First-principles data

Formula & Space group & System & Method & Result & experiment \\
\hline
ordered W$_{0.5}$Mo$_{0.5}$Te$_{1.5}$Se$_{0.5}$ & - & free-standing 2D crystal & optB88-vdW & density of states within about 0.4 eV of the Fermi level 0.244 states/eV per atom; energy of mixing from WMoTe4 and WMoSe4 as such sheets -16.89 meV/atom & - \\
As2 Ga2 In1 P1 & No. 156 & (11-20)-oriented surface, 8.1 Å film & r2SCAN & electron affinity 3.92 eV & - \\
intermetallic PdAu$_{2}$ & No. 139 & (001)-oriented surface, 11.8 Å film & PET-MAD-S 1.6 (machine-learned potential) & surface energy 1.08 J/m2 & - \\
ordered Hf$_{0.5}$Zr$_{0.5}$Se$_{2}$ & No. 164 & bromine-on-selenium substitution (site 1 of 4), 1 in 24 & rev-vdW-DF2 & lattice constant a 3.744 Å; lattice constant c 24.70 Å; mean distance from the doped site to its 3 nearest neighbours 2.841 Å; change in volume per atom 0.003 % & - \\
rock-salt hafnium(III) nitride & - & (001)-oriented surface, 11.2 Å film & BLYP & work function 1.73 eV & HfN (Fm-3m): work function 3.7 eV \\
4H hexagonal metallic silver & - & (0001)-oriented surface, 16.9 Å film & PBEsol & density of states within about 0.2 eV of the Fermi level 0.281 states/eV per atom & - \\
C2 Nb1 Si1 & No. 156 & zirconium-on-niobium substitution (site 2 of 3), 1 in 9 & PBEsol & lattice constant a 3.225 Å; lattice constant c 16.33 Å; mean distance from the doped site to its 4 nearest neighbours 2.164 Å; change in volume per atom 0.946 % & - \\
α-titanium & No. 194 & (0001)-oriented surface, 18.6 Å film & r2SCAN & density of states within about 0.2 eV of the Fermi level 1.252 states/eV per atom & - \\